DFT results

Si- and Ce-codoped o-ZrO2 (Pca2₁), Si at 3.12% and Ce at 3.12% of the cation sublattice, no applied stress, one SQS realization with cell contents Zr30SiCeO64
functional: r2SCAN+rVV10
effective coordination number of Si: 5.4
mean bond length of Si: 1.825 Å
effective coordination number of Zr: 6.6
mean bond length of Zr: 2.140 Å
effective coordination number of Ce: 6.7
mean bond length of Ce: 2.259 Å

Si- and Ti-codoped o-ZrO2 (Pca2₁), Si at 3.12% and Ti at 3.12% of the cation sublattice, no applied stress, one SQS realization with cell contents Zr30SiTiO64
functional: r2SCAN+rVV10
remark: the polar phase is strongly distorted
effective coordination number of Si: 4.0
mean bond length of Si: 1.678 Å
effective coordination number of Zr: 6.4
mean bond length of Zr: 2.132 Å
effective coordination number of Ti: 5.4
mean bond length of Ti: 1.964 Å